Calculated properties

PBEsol gives Sr₂HfZrO₆ (C2/m, monoclinic) (remark: doubtful: it includes the strain energy of another functional's geometry) a ΔE_f of -3.5 eV per atom.